Simulation summary

Formula & Case & Functional & Remark & Initial-state zinc 1s core-electron binding energy minus its mean value in the film without defects [eV] & Initial-state zinc 1s core-electron binding energy minus that of the same atom without the defect [eV] \\
\hline
amorphous InGaZnO4 & Zn atom (bonded to 4 O; 3.60 Å from the defect) at an O vacancy holding one H (charge -1; as H on metal; the missing O was bonded to 1 In, 1 Ga and 1 Zn; nearest metals Ga at 1.8 Å, Zn at 2.1 Å, In at 2.6 Å, Zn at 2.7 Å and Zn at 3.3 Å) & r²SCAN & not checked against measurements; a learned potential made the glass; it may ionize in a larger cell; metals trap two of the electrons, and in HSE06 such forms are almost never as stable as charge +1; includes a lasting rearrangement of the glass; without the cell's charged background, about 0.2 eV higher per unit of positive charge; with the core hole its sign may differ & 0.37 & 0.16 \\